Calculations on Au11Cu5Pd2Pt2(001) surface (C2/m) with RPBE (remark: on (001), next to Au and Cu) yield a RPBE activation energy for O2 dissociation from the gas phase of 1.52 eV, a RPBE transition-state energy for O2 dissociation of 1.52 eV and a final-state energy EFS for O2 dissociation (adjacent fragments, RPBE) of 0.55 eV. With RPBE, we obtain for the (0001) surface of Ni3Pt13Cu2 (P31m) (remark: on the second side of (0001), next to Pt) a RPBE activation energy for O2 dissociation from the gas phase of 0.71 eV, a RPBE transition-state energy for O2 dissociation of 0.71 eV and a final-state energy EFS for O2 dissociation (adjacent fragments, RPBE) of -0.83 eV. With RPBE, we obtain for Au2Hg2InPd9Sb2(010) surface (Cmmm) (remark: on (010), nearest to Au) a RPBE activation energy for O2 dissociation from the gas phase of 1.41 eV, a RPBE transition-state energy for O2 dissociation of 1.41 eV and a final-state energy EFS for O2 dissociation (adjacent fragments, RPBE) of 0.87 eV. Calculations on Br2Cu3Se(010) surface (Imm2) with RPBE (remark: on (010), next to Cu) yield a RPBE activation energy for O2 dissociation from the gas phase of 1.42 eV. Calculations on the (221) surface of Co3Pt5 (Cmmm) with RPBE (remark: on (221), nearest to Co) yield a RPBE activation energy for O2 dissociation from the gas phase of 0.08 eV. With RPBE, we obtain for GePt2(001) surface (I4/mmm) (remark: on (001), next to Ge and Pt) a RPBE activation energy for O2 dissociation from the gas phase of 0.81 eV, a RPBE transition-state energy for O2 dissociation of 0.81 eV and a final-state energy EFS for O2 dissociation (adjacent fragments, RPBE) of -0.40 eV.